First-principles data

1. CdO4Rb2Zr in I-4: MACE-MPA-0 (machine-learned potential) bulk modulus K 32 GPa
2. MgPb4TeS3Se in Cm: DFT-PBEsol bulk modulus K 51 GPa
3. CoHfMnTi in P4mm: DFT-PBEsol bulk modulus K 188 GPa
4. Ag2CaS2 in P-3m1: PET-OMAD-S+D3(BJ) (machine-learned potential) bulk modulus K 77 GPa
5. Al2BaTe4 in Cccm: DFT-PBEsol bulk modulus K 24 GPa
6. C3Ge4Si2Sn3 in Cm: DFT-PBEsol bulk modulus K 94 GPa
7. CdScSe2 in R-3m: PET-OMat-S (machine-learned potential) bulk modulus K 50 GPa
8. Mg3Pd2Sr in P6/mmm: DFT-PBEsol bulk modulus K 57 GPa
9. Cu2Nb in Immm: PET-OMat-S (machine-learned potential) (remark: doubtful: it relaxed to a cell whose proportions differ from the given one's by over 8%) bulk modulus K 160 GPa
10. Ni3WZn2 in P4/mmm: PET-OMat-S (machine-learned potential) bulk modulus K 173 GPa
11. Al2CuW in P4/mmm: DFT-PBEsol bulk modulus K 165 GPa
12. BBr2MgO3TlZn in R3: PBE0 bulk modulus K 35 GPa